Y2PtAg (space group P4/mmm), (110) surface, 9.9 Å film / WC / E_vac − EF 2.7 eV